First-principles data

compound, case, theory, remark, result
amorphous In-Ga-Zn oxide (In:Ga:Zn = 1:4:1), "Zn atom (neighbours O at 1.99, 2.07, 2.11 and 2.49 Å; H at 1.72 Å; nearest metal Ga at 2.93 Å; 1.72 Å from the defect) at an O vacancy holding two H (charge +2; as one H on metal and a hydroxyl; the missing O was bonded to 1 In, 1 Ga and 1 Zn; nearest metals Ga at 2.1 Å, Zn at 2.2 Å, In at 2.7 Å, Ga at 2.8 Å and Zn at 3.1 Å)", LAK ΔSCF on r2SCAN geometries, "not checked against measurements; a learned potential made the glass; without the cell's charged background, about 0.2 eV higher per unit of positive charge", core-electron binding energy shift ΔCEBE of Zn 2p from the Zn mean in the defect-free film 1.07 eV
a-GaZnO (Ga:Zn = 2:1), "Zn atom (with a share of the trapped electrons; neighbours O at 1.91 and 1.96 Å; nearest metal Ga at 2.32 Å; 1.83 Å from the defect) at an O vacancy holding one H (charge -1; as H on metal; the missing O was bonded to 2 Ga and 1 Zn; nearest metals Ga at 1.4 Å, Zn at 1.8 Å, Ga at 2.2 Å, Ga at 3.1 Å and Ga at 3.2 Å)", HSE06 ΔSCF on r2SCAN geometries, "not checked against measurements; a learned potential made the glass; metals trap two of the electrons; without the cell's charged background, about 0.2 eV higher per unit of positive charge", core-electron binding energy shift ΔCEBE of Zn 2p from the Zn mean in the defect-free film 0.28 eV
non-crystalline In–Ga–Zn oxide with [In]:[Ga]:[Zn] = 1:1:2, "Zn atom (with a share of the trapped electrons; neighbours O at 1.96, 2.03 and 2.06 Å; nearest metal Zn at 2.50 Å; 1.63 Å from the defect) at an O vacancy (charge 0; the missing O was bonded to 1 In and 2 Zn; nearest metals Zn at 1.6 Å, Zn at 1.6 Å, In at 2.1 Å, Zn at 2.8 Å and In at 3.0 Å)", HSE06 ΔSCF on r2SCAN geometries, not checked against measurements; a learned potential made the glass, core-electron binding energy shift ΔCEBE of Zn 2p from the Zn mean in the defect-free film -0.25 eV
amorphous HfO2 on amorphous InGaZn4O7, Zn atom (bonded to 3 O at 1.95 to 2.00 Å; 2.2 Å from the defect's centre; 1.5 Å into the amorphous InGaZn4O7 from the interface) at an O vacancy with added 2 H (charge +4; 0.5 Å into the amorphous InGaZn4O7 from the interface) in a stack, HSE06 ΔSCF, atoms' shifts narrowly missed their lab check; one small model of the interface; includes a wider rearrangement of the stack; an unsure alignment; atoms move off their sites; the passivant doesn't stay bonded at the defect; the defect has rebonded away from its first site, Zn 2p XPS peak shift toward higher binding energy from the average position inside the amorphous InGaZn4O7 before the defect is introduced 0.79 eV
amorphous In-Ga-Zn oxide (In:Ga:Zn = 1:1:4), "Zn atom (neighbours O at 1.92, 1.93, 1.97 and 1.99 Å; nearest metal Zn at 2.90 Å; 2.46 Å from the defect) at interstitial H (charge +1; as a hydroxyl; nearest metals Zn at 2.4 Å, Zn at 2.5 Å, Zn at 2.5 Å, Zn at 2.7 Å and In at 3.2 Å)", HSE06 ΔSCF on r2SCAN geometries, "not checked against measurements; a learned potential made the glass; without the cell's charged background, about 0.2 eV higher per unit of positive charge", core-electron binding energy shift ΔCEBE of Zn 2p from the Zn mean in the defect-free film 0.13 eV
amorphous Ga-Zn oxide (Ga:Zn = 1:2), "Zn atom (neighbours O at 1.92, 1.96 and 2.00 Å; H at 1.65 Å; nearest metal Zn at 2.62 Å; 1.65 Å from the defect) at an O vacancy holding one H (charge +1; as H on metal; the missing O was bonded to 1 Ga and 3 Zn; nearest metals Zn at 1.8 Å, Zn at 1.9 Å, Zn at 2.8 Å, Ga at 3.0 Å and Zn at 3.2 Å)", r2SCAN ΔSCF, "not checked against measurements; a learned potential made the glass; includes a lasting rearrangement of the glass; without the cell's charged background, about 0.2 eV higher per unit of positive charge", core-electron binding energy shift ΔCEBE of Zn 2p from the Zn mean in the defect-free film 0.34 eV
a-GaZnO (Ga:Zn = 5:1), "Zn atom (neighbours O at 1.88, 1.91, 2.01 and 2.31 Å; nearest metal Ga at 2.89 Å; 2.7 Å from the defect) at interstitial H (charge +1; as a hydroxyl; nearest metals Ga at 2.4 Å, Ga at 2.4 Å, Ga at 2.6 Å, Zn at 2.7 Å and Zn at 3.1 Å)", HSE06 ΔSCF on r2SCAN geometries, "not checked against measurements; a learned potential made the glass; without the cell's charged background, about 0.2 eV higher per unit of positive charge", core-electron binding energy shift ΔCEBE of Zn 2p from the Zn mean in the defect-free film 0.68 eV
amorphous In-Ga-Zn oxide (In:Ga:Zn = 2:1:3), "Zn atom (with a share of the trapped electrons; neighbours O at 1.92, 1.97 and 1.97 Å; nearest metal In at 2.80 Å; 4.25 Å from the defect) at interstitial H (charge -1; as a hydroxyl; nearest metals Zn at 2.5 Å, In at 2.7 Å, Zn at 2.7 Å, Zn at 2.8 Å and In at 3.1 Å)", HSE06 ΔSCF on r2SCAN geometries, "not checked against measurements; a learned potential made the glass; metals trap two of the electrons, and in HSE06 such forms are almost never as stable as charge +1; includes a lasting rearrangement of the glass; without the cell's charged background, about 0.2 eV higher per unit of positive charge", core-electron binding energy shift ΔCEBE of Zn 2p from the Zn mean in the defect-free film 0.31 eV
a-InZnO (In:Zn = 1:3), "Zn atom (neighbours O at 1.92, 1.93, 1.98 and 2.08 Å; nearest metal In at 2.90 Å; 2.21 Å from the defect) at an O vacancy (charge +2; the missing O was bonded to 1 In and 2 Zn; nearest metals Zn at 2.2 Å, In at 2.2 Å, Zn at 2.2 Å, Zn at 2.5 Å and Zn at 2.8 Å)", HSE06 ΔSCF on r2SCAN geometries, "not checked against measurements; a learned potential made the glass; without the cell's charged background, about 0.2 eV higher per unit of positive charge", core-electron binding energy shift ΔCEBE of Zn 2p from the Zn mean in the defect-free film 0.11 eV
a-GaZnO (Ga:Zn = 1:1), "Zn atom (with a share of the trapped electrons; neighbours O at 1.88, 2.09 and 2.23 Å; nearest metal Ga at 2.34 Å; 1.87 Å from the defect) at an O vacancy (charge 0; the missing O was bonded to 2 Ga and 1 Zn; nearest metals Ga at 1.4 Å, Zn at 1.9 Å, Ga at 2.0 Å, Ga at 3.3 Å and Ga at 3.4 Å)", HSE06 ΔSCF on r2SCAN geometries, not checked against measurements; a learned potential made the glass, core-electron binding energy shift ΔCEBE of Zn 2p from the Zn mean in the defect-free film -0.50 eV
bilayer of a-HfO2 on top of a-In3GaZn2O8, Zn atom (bonded to 4 O at 1.89 to 1.99 Å; 2.2 Å from the defect's centre; 5.0 Å into the amorphous In3GaZn2O8 from the interface) at interstitial H (charge +1; 3.2 Å into the amorphous In3GaZn2O8 from the interface) in a stack, r2SCAN ΔSCF on HSE06 geometries, atoms' shifts narrowly missed their lab check; one small model of the interface, Zn 2p XPS peak shift toward higher binding energy from the average position inside the amorphous In3GaZn2O8 before the defect is introduced 0.00 eV
amorphous HfO2 on amorphous InGaZnO4, Zn atom (bonded to 4 O at 1.92 to 2.07 Å; 3.6 Å from the defect's centre; 1.2 Å into the amorphous HfO2 from the interface) at an O vacancy (charge +2; 2.4 Å into the amorphous InGaZnO4 from the interface) in a stack, HSE06 ΔSCF, atoms' shifts narrowly missed their lab check; one small model of the interface; includes a wider rearrangement of the stack; atoms move off their sites, change in the same atom's Zn 2p binding energy on introducing the defect 0.40 eV
non-crystalline In–Ga–Zn oxide with [In]:[Ga]:[Zn] = 3:1:1, "Zn atom (neighbours O at 1.88, 1.91 and 1.93 Å; nearest metal In at 3.02 Å), pristine structure from quench run 6", LAK ΔSCF on r2SCAN geometries, not checked against measurements; a learned potential made the glass, core-electron binding energy shift ΔCEBE of Zn 2p from the Zn mean in the defect-free film 0.83 eV
non-crystalline In–Ga–Zn oxide with [In]:[Ga]:[Zn] = 1:3:6, "Zn atom (neighbours O at 1.91, 1.98, 2.01 and 2.04 Å; nearest metal Ga at 2.87 Å; 2.41 Å from the defect) at interstitial H (charge +1; as a hydroxyl; nearest metals Zn at 2.4 Å, Zn at 2.4 Å, Zn at 2.5 Å, In at 2.8 Å and Ga at 2.8 Å)", HSE06 ΔSCF on r2SCAN geometries, "not checked against measurements; a learned potential made the glass; includes a lasting rearrangement of the glass; without the cell's charged background, about 0.2 eV higher per unit of positive charge", core-electron binding energy shift ΔCEBE of Zn 2p from the Zn mean in the defect-free film 0.08 eV
non-crystalline In–Ga–Zn oxide with [In]:[Ga]:[Zn] = 5:1:6, "Zn atom (neighbours O at 1.92, 2.00 and 2.01 Å; H at 1.56 Å; nearest metal In at 2.89 Å; 1.56 Å from the defect) at interstitial H (charge -1; as H on metal; nearest metals Zn at 1.6 Å, In at 2.0 Å, Zn at 2.4 Å, Zn at 2.6 Å and Zn at 3.2 Å)", HSE06 ΔSCF on r2SCAN geometries, "not checked against measurements; a learned potential made the glass; usually not the lowest form at this charge; includes a lasting rearrangement of the glass; without the cell's charged background, about 0.2 eV higher per unit of positive charge", core-electron binding energy shift ΔCEBE of Zn 2p from the Zn mean in the defect-free film 0.29 eV
amorphous phase of InGaZnO4 (270 K/ps quench), "Zn atom (neighbours O at 1.91, 1.99 and 2.03 Å; H at 1.70 Å; nearest metal Zn at 2.87 Å; 1.7 Å from the defect) at an O vacancy holding one H (charge -1; as H on metal; the missing O was bonded to 1 In, 1 Ga and 2 Zn; nearest metals Ga at 1.7 Å, Zn at 1.9 Å, In at 2.1 Å, Zn at 2.2 Å and Zn at 3.4 Å)", LAK ΔSCF on r2SCAN geometries, "not checked against measurements; a learned potential made the glass; metals trap two of the electrons, and in HSE06 such forms are almost never as stable as charge +1; without the cell's charged background, about 0.2 eV higher per unit of positive charge", core-electron binding energy shift ΔCEBE of Zn 2p from the Zn mean in the defect-free film 0.25 eV
a-InZnO (In:Zn = 2:1), "Zn atom (neighbours O at 1.93, 1.94 and 2.06 Å; H at 1.74 Å; nearest metal Zn at 2.85 Å; 1.74 Å from the defect) at interstitial H (charge -1; as H on metal; nearest metals Zn at 1.7 Å, In at 1.9 Å, Zn at 2.8 Å, Zn at 3.0 Å and Zn at 3.4 Å)", LAK ΔSCF on r2SCAN geometries, "not checked against measurements; a learned potential made the glass; usually not the lowest form at this charge; includes a lasting rearrangement of the glass; without the cell's charged background, about 0.2 eV higher per unit of positive charge", core-electron binding energy shift ΔCEBE of Zn 2p from the Zn mean in the defect-free film 0.42 eV
a-InZnO (In:Zn = 1:1), "Zn atom (neighbours O at 1.88, 1.90 and 2.03 Å; H at 1.65 Å; nearest metal Zn at 2.90 Å; 1.65 Å from the defect) at an O vacancy holding one H (charge +1; as H on metal; the missing O was bonded to 1 In and 2 Zn; nearest metals Zn at 1.8 Å, In at 2.1 Å, Zn at 2.4 Å, Zn at 3.4 Å and Zn at 3.5 Å)", r2SCAN ΔSCF, "not checked against measurements; a learned potential made the glass; the structure isn't a minimum in HSE06; without the cell's charged background, about 0.2 eV higher per unit of positive charge", core-electron binding energy shift ΔCEBE of Zn 2p from the Zn mean in the defect-free film 0.35 eV
amorphous In-Ga-Zn oxide (In:Ga:Zn = 2:1:2), "Zn atom (neighbours O at 1.92, 2.00 and 2.02 Å; H at 1.63 Å; nearest metal In at 3.05 Å; 1.63 Å from the defect) at an O vacancy holding one H (charge +1; as H on metal; the missing O was bonded to 3 In and 1 Zn; nearest metals In at 1.8 Å, Zn at 2.0 Å, In at 2.2 Å, Ga at 3.5 Å and Zn at 3.7 Å)", HSE06 ΔSCF on r2SCAN geometries, "not checked against measurements; a learned potential made the glass; includes a lasting rearrangement of the glass; without the cell's charged background, about 0.2 eV higher per unit of positive charge", core-electron binding energy shift ΔCEBE of Zn 2p from the Zn mean in the defect-free film 0.22 eV
non-crystalline In–Ga–Zn oxide with [In]:[Ga]:[Zn] = 1:2:1, "Zn atom (with a share of the trapped electrons; neighbours O at 1.94, 2.01 and 2.02 Å; nearest metal Ga at 2.44 Å; 1.58 Å from the defect) at an O vacancy holding one H (charge -1; as H on metal; the missing O was bonded to 2 In and 1 Ga; nearest metals Zn at 1.6 Å, Ga at 1.7 Å, In at 2.3 Å, In at 2.5 Å and In at 3.7 Å)", LAK ΔSCF on r2SCAN geometries, "not checked against measurements; a learned potential made the glass; metals trap two of the electrons, and in HSE06 such forms are almost never as stable as charge +1; without the cell's charged background, about 0.2 eV higher per unit of positive charge", core-electron binding energy shift ΔCEBE of Zn 2p from the Zn mean in the defect-free film -0.38 eV